Simulation summary

[r2SCAN] K3Na2AlO4 (P1): theoretical density = 2.60 g/cm^3, ΔE vs. competing phases = 19 meV/atom, E_coh per atom = 3.88 eV/atom
[r²SCAN+rVV10] HgHf2CS2 (R-3m): theoretical density = 8.98 g/cm^3, ΔE vs. competing phases = 103 meV/atom, E_coh per atom = 5.84 eV/atom, density of states at the Fermi energy = 0.20 per eV per atom
[r2SCAN] Cu8Sn2S9 (P1): theoretical density = 4.88 g/cm^3, ΔE vs. competing phases = 30 meV/atom, E_coh per atom = 3.75 eV/atom, density of states at the Fermi energy = 0.45 per eV per atom
[r2SCAN] Nd2NiIrC4 (Pmm2): theoretical density = 8.78 g/cm^3, ΔE vs. competing phases = 16 meV/atom, density of states at the Fermi energy = 0.24 per eV per atom